Compound; Case; Functional; Remark; Quadrupole coupling C_Q of ¹⁷O [MHz]
amorphous InGaZnO4 (cooled at 3 K/ps); "O atom (bonded to 1 In, 1 Ga and 1 Zn; 3.74 Å from the defect) at interstitial H (charge -1; as a hydroxyl; nearest metals In at 2.5 Å, In at 2.5 Å, In at 2.7 Å, Zn at 2.8 Å and Zn at 2.8 Å)"; HSE06 on r2SCAN geometries; "such values missed their lab check; a learned potential made the glass; it may ionize in a larger cell; metals trap two of the electrons, and in HSE06 such forms are almost never as stable as charge +1; includes a lasting rearrangement of the glass"; 5.66